First-principles data

SevenNet-l3i5 (machine-learned potential) predicts that Rb4TeSeS4 [Cm] has a shear modulus (Hill average) of 2.84 GPa, a Young's modulus (Hill average) of 7.79 GPa, a Poisson's ratio (Hill average) of 0.371, a longitudinal speed of sound in a polycrystal of 2.048 km/s, a transverse speed of sound in a polycrystal of 0.928 km/s and an elastic Debye temperature of 96.14 K.
HISS gives TaNbBi2O10 [Amm2, no. 38] a computed band gap of 4.14 eV.